Crystal & Symmetry & Functional & Remark & Result \\
\hline
CrMoN$_2$ & No. 25 & DFT (LDA) & - & density of states N(E) averaged over approximately E$_F$ ± 0.2 eV 0.623 states/eV per atom \\
NaAu$_2$N & No. 123 & DFT-PBEsol & - & ΔH$_f$ 0.35 eV/atom \\
Sn$_2$GeC & No. 115 & PBE+D3 & - & density of states N(E) averaged over approximately E$_F$ ± 0.2 eV 0.188 states/eV per atom; mean magnitude of the group velocity on the Fermi surface 3.733 10⁵ m/s \\
ordered InP$_{0.25}$As$_{0.75}$ & No. 156 & GFN1-xTB (tight binding) & without LO-TO splitting & top zone-centre optical mode 335 cm^-1 \\